Calculated properties

formula  system  functional  remark  result
amorphous Ga-Zn oxide (Ga:Zn = 1:5)  O atom (bonded to 4 Zn; 3.38 Å from the defect) at an O vacancy holding one H (charge -1; as H on metal; the missing O was bonded to 4 Zn; nearest metals Zn at 1.6 Å, Zn at 1.8 Å, Zn at 1.8 Å, Zn at 2.5 Å and Zn at 3.4 Å)  r²SCAN  such values missed their lab check; a learned potential made the glass; metals trap two of the electrons, and in HSE06 such forms are almost never as stable as charge +1  NQCC C_Q for ¹⁷O -1.68 MHz; electric field gradient asymmetry parameter 0.58
In-Ga-O in the amorphous phase (In:Ga at. ratio 1:5)  O atom (neighbours Ga at 1.96 Å (which has 4 O), Ga at 1.97 Å (4 O), In at 2.18 Å (5 O), In at 2.38 Å (6 O); 2.25 Å from the defect) at an O vacancy (charge +2; the missing O was bonded to 1 In and 2 Ga; nearest metals Ga at 2.1 Å, In at 2.3 Å, Ga at 3.1 Å, Ga at 3.5 Å and In at 3.6 Å)  r²SCAN  such values missed their lab check; a learned potential made the glass  NQCC C_Q for ¹⁷O 3.65 MHz; electric field gradient asymmetry parameter 0.67
In-Zn-O in the amorphous phase (In:Zn at. ratio 2:1)  O atom (bonded to 2 In and 2 Zn; 3.13 Å from the defect) at an O vacancy holding one H (charge +1; as H on metal; the missing O was bonded to 4 In; nearest metals In at 2.1 Å, In at 2.2 Å, In at 2.4 Å, In at 2.8 Å and Zn at 3.7 Å)  r²SCAN  such values missed their lab check; a learned potential made the glass; the structure isn't a minimum in HSE06; the sign means little, as η is near 1  NQCC C_Q for ¹⁷O 1.88 MHz; electric field gradient asymmetry parameter 0.90
amorphous In-Zn oxide (In:Zn = 1:3)  O atom (bonded to 1 In and 3 Zn at 1.98 to 2.12 Å), defect-free, quenched sample 7  r²SCAN  such values missed their lab check; a learned potential made the glass  NQCC C_Q for ¹⁷O 2.89 MHz; electric field gradient asymmetry parameter 0.04
In-Zn-O in the amorphous phase (In:Zn at. ratio 5:1)  O atom (bonded to 3 In and 1 Zn; 2.49 Å from the defect) at an O vacancy holding two H (charge +2; as one H on metal and a hydroxyl; the missing O was bonded to 3 In; nearest metals In at 2.0 Å, In at 2.1 Å, In at 2.3 Å, Zn at 3.4 Å and In at 3.6 Å)  r²SCAN  such values missed their lab check; a learned potential made the glass  NQCC C_Q for ¹⁷O -2.76 MHz; electric field gradient asymmetry parameter 0.17
amorphous In-Zn oxide (In:Zn = 1:2)  O atom (bonded to 1 In and 3 Zn; 3.33 Å from the defect) at interstitial H (charge -1; as H on metal; nearest metals In at 1.9 Å, In at 2.0 Å, Zn at 2.8 Å, In at 2.9 Å and Zn at 3.1 Å)  LAK on r2SCAN geometries  such values missed their lab check; a learned potential made the glass; usually not the lowest form at this charge; the sign means little, as η is near 1  NQCC C_Q for ¹⁷O 2.08 MHz
amorphous InGaZnO_x (In/Ga/Zn molar ratio 3/2/1)  O atom (bonded to 1 In, 1 Ga and 1 Zn; 3.03 Å from the defect) at interstitial H (charge -1; as H on metal; nearest metals Ga at 1.7 Å, Ga at 1.9 Å, Ga at 2.8 Å, Ga at 2.9 Å and In at 3.3 Å)  HSE06 on r2SCAN geometries  such values missed their lab check; a learned potential made the glass; usually not the lowest form at this charge  NQCC C_Q for ¹⁷O 5.63 MHz
a-InGaZnO4 at a low density of 5.53 g/cm³  O atom (bonded to 2 In, 1 Ga and 1 Zn; 2.79 Å from the defect) at two interstitial H from a split H2 (charge 0; as one H on metal and a hydroxyl; the metals nearest to either H are Zn at 1.6 Å, Ga at 2.4 Å, Zn at 2.5 Å, Ga at 2.6 Å and Zn at 2.7 Å)  r²SCAN  such values missed their lab check; a learned potential made the glass  NQCC C_Q for ¹⁷O 1.84 MHz; electric field gradient asymmetry parameter 0.45
amorphous InGaZnO_x (In/Ga/Zn molar ratio 1/4/1)  O atom (bonded to 1 In, 1 Ga and 1 Zn at 1.82 to 2.11 Å), defect-free, quenched sample 4  HSE06 on r2SCAN geometries  such values missed their lab check; a learned potential made the glass  NQCC C_Q for ¹⁷O 6.46 MHz
amorphous InGaZnO_x (In/Ga/Zn molar ratio 2/3/1)  O atom (bonded to 2 In and 1 Ga; 3.22 Å from the defect) at interstitial H (charge -1; as H on metal; nearest metals Ga at 1.7 Å, Zn at 1.8 Å, Ga at 2.7 Å, Ga at 3.1 Å and In at 3.2 Å)  r²SCAN  such values missed their lab check; a learned potential made the glass; usually not the lowest form at this charge  NQCC C_Q for ¹⁷O 4.15 MHz; electric field gradient asymmetry parameter 0.31
Ga-Zn-O in the amorphous phase (Ga:Zn at. ratio 5:1)  O atom (bonded to 3 Ga; 3.65 Å from the defect) at interstitial H (charge -1; as H on metal; nearest metals Ga at 1.6 Å, Zn at 1.9 Å, Ga at 3.0 Å, Ga at 3.2 Å and Ga at 3.2 Å)  HSE06 on r2SCAN geometries  such values missed their lab check; a learned potential made the glass; usually not the lowest form at this charge  NQCC C_Q for ¹⁷O 6.25 MHz
In-Ga-O in the amorphous phase (In:Ga at. ratio 1:2)  O atom (bonded to 1 In and 2 Ga; to 2 Ga without the defect; 2.63 Å from the defect) at interstitial H (charge -1; as H on metal; nearest metals Ga at 1.5 Å, Ga at 1.9 Å, Ga at 2.8 Å, In at 3.0 Å and Ga at 3.1 Å)  LAK on r2SCAN geometries  such values missed their lab check; a learned potential made the glass; usually not the lowest form at this charge; the sign means little, as η is near 1  NQCC C_Q for ¹⁷O 5.07 MHz
amorphous InGaZnO_x (In/Ga/Zn molar ratio 1/3/6)  O atom (bonded to 1 In, 1 Ga and 2 Zn at 1.83 to 2.33 Å), defect-free, quenched sample 5  r²SCAN  such values missed their lab check; a learned potential made the glass  NQCC C_Q for ¹⁷O 3.28 MHz; electric field gradient asymmetry parameter 0.56
Ga2O3 in the amorphous phase  O atom (bonded to 2 Ga; to 3 Ga without the defect; 1.68 Å from the defect) at an O vacancy (charge +2; the missing O was bonded to 3 Ga; nearest metals Ga at 1.6 Å, Ga at 2.0 Å, Ga at 2.1 Å, Ga at 3.6 Å and Ga at 3.6 Å)  HSE06 on r2SCAN geometries  such values missed their lab check; a learned potential made the glass; includes a lasting rearrangement of the glass; the sign means little, as η is near 1  NQCC C_Q for ¹⁷O 5.38 MHz
Ga-Zn-O in the amorphous phase (Ga:Zn at. ratio 2:1)  O atom (bonded to 2 Ga and 1 Zn; 3.09 Å from the defect) at an O vacancy (charge 0; the missing O was bonded to 3 Ga; nearest metals Ga at 1.4 Å, Ga at 1.9 Å, Ga at 2.7 Å, Zn at 3.2 Å and Ga at 3.5 Å)  HSE06 on r2SCAN geometries  such values missed their lab check; a learned potential made the glass  NQCC C_Q for ¹⁷O 5.23 MHz
Ga-Zn-O in the amorphous phase (Ga:Zn at. ratio 1:1)  O atom (bonded to 2 Ga and 1 Zn; 2.86 Å from the defect) at an O vacancy holding two H (charge +2; as one H on metal and a hydroxyl; the missing O was bonded to 2 Ga and 1 Zn; nearest metals Ga at 1.9 Å, Ga at 1.9 Å, Ga at 3.5 Å, Zn at 3.8 Å and Ga at 3.8 Å)  HSE06 on r2SCAN geometries  such values missed their lab check; a learned potential made the glass; includes a lasting rearrangement of the glass  NQCC C_Q for ¹⁷O 5.91 MHz
Ga-Zn-O in the amorphous phase (Ga:Zn at. ratio 1:2)  O atom (bonded to 2 Ga and 2 Zn; 3.04 Å from the defect) at an O vacancy holding one H (charge +1; as H on metal; the missing O was bonded to 2 Ga and 1 Zn; nearest metals Zn at 1.9 Å, Ga at 2.0 Å, Ga at 2.4 Å, Zn at 3.2 Å and Ga at 3.3 Å)  r²SCAN  such values missed their lab check; a learned potential made the glass; the sign means little, as η is near 1  NQCC C_Q for ¹⁷O -2.05 MHz; electric field gradient asymmetry parameter 0.94
In-Ga-O in the amorphous phase (In:Ga at. ratio 2:1)  O atom (bonded to 2 In and 2 Ga; 3.59 Å from the defect) at an O vacancy (charge +2; the missing O was bonded to 2 In and 2 Ga; nearest metals In at 2.1 Å, Ga at 2.2 Å, In at 2.2 Å, Ga at 2.5 Å and Ga at 3.7 Å)  LAK on r2SCAN geometries  such values missed their lab check; a learned potential made the glass  NQCC C_Q for ¹⁷O 3.96 MHz
amorphous InGaZnO_x (In/Ga/Zn molar ratio 2/1/3)  O atom (bonded to 2 In and 1 Zn; to 3 In and 1 Zn without the defect; 1.62 Å from the defect) at interstitial H (charge -1; as a hydroxyl; nearest metals Zn at 2.6 Å, Zn at 2.6 Å, In at 2.6 Å, In at 2.8 Å and In at 2.8 Å)  HSE06 on r2SCAN geometries  such values missed their lab check; a learned potential made the glass; it may ionize in a larger cell; metals trap two of the electrons, and in HSE06 such forms are almost never as stable as charge +1; includes a lasting rearrangement of the glass  NQCC C_Q for ¹⁷O 3.72 MHz
In-Ga-O in the amorphous phase (In:Ga at. ratio 1:1)  O atom (bonded to 1 In and 2 Ga; 2.86 Å from the defect) at an O vacancy (charge +2; the missing O was bonded to 3 In and 1 Ga; nearest metals In at 2.4 Å, In at 2.4 Å, Ga at 2.5 Å, In at 2.6 Å and Ga at 3.1 Å)  HSE06 on r2SCAN geometries  such values missed their lab check; a learned potential made the glass; includes a lasting rearrangement of the glass  NQCC C_Q for ¹⁷O 3.29 MHz
amorphous InGaZnO_x (In/Ga/Zn molar ratio 1/3/2)  O atom (bonded to 1 In and 2 Ga; 2.71 Å from the defect) at an O vacancy (charge 0; the missing O was bonded to 2 In, 1 Ga and 1 Zn; nearest metals In at 1.8 Å, Zn at 1.9 Å, In at 2.3 Å, Zn at 3.2 Å and Ga at 3.2 Å)  r²SCAN  such values missed their lab check; a learned potential made the glass; includes a lasting rearrangement of the glass  NQCC C_Q for ¹⁷O 4.47 MHz; electric field gradient asymmetry parameter 0.10
amorphous InGaZnO_x (In/Ga/Zn molar ratio 4/1/1)  O atom (bonded to 2 In and 1 Ga; 2.96 Å from the defect) at an O vacancy holding one H (charge -1; as H on metal; the missing O was bonded to 3 In and 1 Zn; nearest metals In at 1.9 Å, Zn at 2.2 Å, In at 2.3 Å, In at 2.5 Å and Ga at 3.2 Å)  LAK on r2SCAN geometries  such values missed their lab check; a learned potential made the glass; it may ionize in a larger cell; metals trap two of the electrons, and in HSE06 such forms are almost never as stable as charge +1  NQCC C_Q for ¹⁷O 4.71 MHz
amorphous InGaZnO_x (In/Ga/Zn molar ratio 10/1/1)  O atom (bonded to 3 In and 1 Zn; 3.61 Å from the defect) at interstitial H (charge -1; as a hydroxyl; nearest metals In at 2.6 Å, In at 2.6 Å, In at 2.8 Å, In at 2.9 Å and Zn at 2.9 Å)  LAK on r2SCAN geometries  such values missed their lab check; a learned potential made the glass; metals trap two of the electrons, and in HSE06 such forms are almost never as stable as charge +1; includes a lasting rearrangement of the glass; the sign means little, as η is near 1  NQCC C_Q for ¹⁷O 1.60 MHz
amorphous In-Ga-Zn oxide (In:Ga:Zn = 5:1:6)  O atom (bonded to 1 In and 2 Zn; 3.54 Å from the defect) at interstitial H (charge +1; as a hydroxyl; nearest metals In at 2.6 Å, In at 2.6 Å, Zn at 2.7 Å, Zn at 2.7 Å and In at 3.0 Å)  HSE06 on r2SCAN geometries  such values missed their lab check; a learned potential made the glass  NQCC C_Q for ¹⁷O 4.06 MHz